Fm-3m LiF(100)/P4₁2₁2 MgAs₄(101) heterostructure; r2SCAN+rVV10 with HSE06 band edges; VBM of LiF relative to MgAs₄ -5.60 eV; CBM of LiF relative to MgAs₄ 4.85 eV
P-3m1 MgBr₂(0001)/P-3m1 TiS₂(0001) heterostructure; r2SCAN+rVV10 with HSE06 band edges; VBM of MgBr₂ relative to TiS₂ -1.76 eV; CBM of MgBr₂ relative to TiS₂ 3.09 eV